[the RPA on formation and cohesion (on r2SCAN's orbitals)] B2 FeCo (space group Pm-3m, cubic) (remark: from ferromagnetic hcp Co): formation energy E_f at the RPA level = -0.122 eV/atom